formula; space group; theory; result
FLuSe; P4/nmm, #129; HSE06 hybrid DFT; calculated electronic band gap 1.96 eV
O2Y2Zn; I4/mmm, #139; r2SCAN meta-GGA; "width of the transparency window above the lowest plasmon 0.34 eV; hyperbolic window width ΔE 0.89 eV; C* value in CIELAB colour space 11; CIELAB lightness 70; CIELAB red–green component 11; b* (yellowness/blueness) -3"